Calculated properties

1. Sc7Al [P-3m1]: r²SCAN (remark: the magnetic order is undecided) largest local moment 0.40 μ_B, μ_0M_s 0.12 T, magnitude of the spin polarisation P at the Fermi energy 9 %, energy of the lowest non-ferromagnetic order relative to the ferromagnetic state 3 meV per magnetic atom
2. PbHg10TcTe4S8 [P1]: r2SCAN+rVV10 largest local moment 2.95 μ_B, μ_0M_s 0.00 T, energy of the lowest non-ferromagnetic order relative to the ferromagnetic state -41 meV per magnetic atom